Simulation summary

wurtzite GaN in P63mc, F on N's site next to Fe on Ga's site, charge +2, spin 5/2, about Cs symmetry, nucleus: Ga with 4 N at 1.93 to 1.96 Å, 3.2 Å from the atom with the most spin, mean of 2 alike, the lower in isotropic coupling's size of 2 such | HSE06 hybrid DFT (remark: the isotropic part lacks core polarization) | principal value of A(⁶⁹Ga) closest to zero 5.20 MHz | intermediate-magnitude principal value of the ⁶⁹Ga hyperfine tensor 5.85 MHz | principal value of A(⁶⁹Ga) with the greatest magnitude 9.53 MHz